Simulation summary

compound  space group  system  theory  result
tetragonal Ga2ZnCo9  P4/mmm  at 4 gigapascals  DFT (PBEsol)  theoretical band gap E_g 0.0 eV
monoclinic C3H5AuFN  P21/m  -  TASK  theoretical E_g^dir 4.873 eV